First-principles data

According to r²SCAN, AmVS3 (space group Pnma) has a magnetisation of 0.98 T and a spin polarisation at Fermi level of 100 %.
At the r2SCAN+rVV10 level, NbTe2 (space group R-3m) shows a magnetisation of 0.001 T and a spin polarisation at Fermi level of 3 %.
According to r2SCAN+U, Cu3ZnCo4O12 (space group Im-3) has a magnetisation of 0.025 T and a spin polarisation at Fermi level of -29 %.
At the r²SCAN level, Ca5Al2Sb (space group I4/mcm) shows a magnetisation of 0.089 T and a spin polarisation at Fermi level of 11 %.
At the r²SCAN level, NiAsS (space group Pca21) shows a magnetisation of 0.18 T and a spin polarisation at Fermi level of -42 %.
At the r²SCAN level, MnFeCoSb (space group F-43m) shows a magnetisation of 1.12 T and a spin polarisation at Fermi level of 73 %.
At the r²SCAN level, Ti2Fe3Pt4 (space group C2/m) shows a magnetisation of 0.78 T and a spin polarisation at Fermi level of -22 %.
According to r²SCAN, U2Mn12P7 (space group P-6) has a magnetisation of 0.12 T and a spin polarisation at Fermi level of 32 %.
According to r²SCAN, Li3MnPu2Se6 (space group C2/m) has a magnetisation of 0.60 T and a spin polarisation at Fermi level of 100 %.
At the r²SCAN level, V3Fe5B2 (space group P4/mbm) shows a magnetisation of 0.13 T and a spin polarisation at Fermi level of 4 %.
At the r²SCAN level, ScZr3In (space group Cmcm) shows a magnetisation of 0.050 T and a spin polarisation at Fermi level of -5 %.
At the r2SCAN+rVV10 level, RbPaCl14 (space group P1) shows a magnetisation of 0.050 T.